First-principles data

When K8AlSb4 [Fd-3m] is calculated with r2SCAN+rVV10, the saturation magnetization is 0.022 T and the spin polarization of the density of states at the Fermi level is -93 %.
When Li7NpO6 [R3] is calculated with r2SCAN+U, the saturation magnetization is 0.17 T.
When Sc₁₂HfIn₃ [#123] is calculated with r²SCAN, the saturation magnetization is 0.17 T and the spin polarization of the density of states at the Fermi level is 34 %.
When Yb2NiRuO6 [C2/m] is calculated with r2SCAN+U, the saturation magnetization is 0.21 T and the spin polarization of the density of states at the Fermi level is -100 %.
When Am₄O₃Br₄ [#25] is calculated with r2SCAN+rVV10, the saturation magnetization is 1.23 T and the spin polarization of the density of states at the Fermi level is 100 %.
When ScCoRh2B [P4/mmm] is calculated with r²SCAN, the saturation magnetization is 0.18 T and the spin polarization of the density of states at the Fermi level is -87 %.
When NbVFe [#74] is calculated with r²SCAN, the saturation magnetization is 0.42 T and the spin polarization of the density of states at the Fermi level is 31 %.
When Mn₃O₂F₄ [#31] is calculated with r2SCAN+U, the saturation magnetization is 1.45 T.